Q: What does r2SCAN+rVV10 give for ordered In0.5Al0.5Sb (P-4m2, no. 115)?
A: The unsigned quadrupole coupling constant (QCC) of Al is 1.49 MHz, the highest pure quadrupole resonance frequency of aluminum is 0.448 MHz, the EFG Vzz (Sb) is -2.88 ×10²¹ V/m², the Sb quadrupolar asymmetry parameter ηQ is 0.67, the unsigned quadrupole coupling constant (QCC) of Sb is 37.8 MHz and the highest pure quadrupole resonance frequency of antimony is 10.6 MHz.

Task: estimate the DFT (r2SCAN) result for Rb2K2Au2O (Immm, no. 71).
Answer: unsigned quadrupole coupling constant (QCC) of K 7.74 MHz, highest pure quadrupole resonance frequency of potassium 3.91 MHz, EFG Vzz (O) -0.38 ×10²¹ V/m², O quadrupolar asymmetry parameter ηQ 0.66, unsigned quadrupole coupling constant (QCC) of O 0.237 MHz and highest pure quadrupole resonance frequency of oxygen 0.066 MHz

Q: What does DFT (r2SCAN) give for Sc2Pt9Ge (P4/mmm)?
A: The unsigned quadrupole coupling constant (QCC) of Ge is 1.37 MHz and the highest pure quadrupole resonance frequency of germanium is 0.229 MHz.

Task: estimate the DFT (r2SCAN) result for Ca2MgAg2 (P4/mbm).
Answer: unsigned quadrupole coupling constant (QCC) of Mg 4.70 MHz, highest pure quadrupole resonance frequency of magnesium 1.41 MHz, EFG Vzz (Ag) 5.54 ×10²¹ V/m² and Ag quadrupolar asymmetry parameter ηQ 0.24

Q: What does DFT (r2SCAN) give for LaTiPt2Al (I-4m2, no. 119)?
A: The unsigned quadrupole coupling constant (QCC) of Ti is 13.8 MHz, the highest pure quadrupole resonance frequency of titanium is 2.95 MHz, the EFG Vzz (Al) is 0.53 ×10²¹ V/m², the Al quadrupolar asymmetry parameter ηQ is 0.00, the unsigned quadrupole coupling constant (QCC) of Al is 1.87 MHz and the highest pure quadrupole resonance frequency of aluminum is 0.561 MHz.

Q: What does DFT (r2SCAN) give for Zr2PdCu (P4/mmm, no. 123)?
A: The unsigned quadrupole coupling constant (QCC) of Pd is 79.8 MHz, the highest pure quadrupole resonance frequency of palladium is 23.9 MHz, the EFG Vzz (Cu) is -1.36 ×10²¹ V/m², the Cu quadrupolar asymmetry parameter ηQ is 0.00, the unsigned quadrupole coupling constant (QCC) of Cu is 7.23 MHz and the highest pure quadrupole resonance frequency of copper is 3.62 MHz.

Q: What does r2SCAN+rVV10 give for Cs3OAt (P6_3/mmc, no. 194)?
A: The unsigned quadrupole coupling constant (QCC) of O is 0.827 MHz, the highest pure quadrupole resonance frequency of oxygen is 0.248 MHz, the EFG Vzz (At) is 2.11 ×10²¹ V/m² and the At quadrupolar asymmetry parameter ηQ is 0.00.

Q: What does DFT (r2SCAN) give for Ba2Rh3InSn4 (P-4m2, no. 115)?
A: The unsigned quadrupole coupling constant (QCC) of In is 114 MHz and the highest pure quadrupole resonance frequency of indium is 18.9 MHz.

Task: estimate the DFT (r2SCAN) result for MgPtPuO6 (P-31c, no. 163).
Answer: unsigned quadrupole coupling constant (QCC) of O 6.54 MHz and highest pure quadrupole resonance frequency of oxygen 1.81 MHz

Q: What does DFT (r2SCAN) give for La8Zn2Al (C2/m, no. 12)?
A: The unsigned quadrupole coupling constant (QCC) of Al is 5.14 MHz and the highest pure quadrupole resonance frequency of aluminum is 1.46 MHz.

Task: estimate the r2SCAN+rVV10 result for RbCaGaTe3 (Cmcm).
Answer: unsigned quadrupole coupling constant (QCC) of Ca 1.22 MHz, highest pure quadrupole resonance frequency of calcium 0.258 MHz, EFG Vzz (Ga) -6.94 ×10²¹ V/m², Ga quadrupolar asymmetry parameter ηQ 0.53, unsigned quadrupole coupling constant (QCC) of Ga 28.7 MHz and highest pure quadrupole resonance frequency of gallium 15.0 MHz

Q: What does DFT (r2SCAN) give for CaPdZn (P-62m, no. 189)?
A: The unsigned quadrupole coupling constant (QCC) of Zn is 5.47 MHz and the highest pure quadrupole resonance frequency of zinc is 1.47 MHz.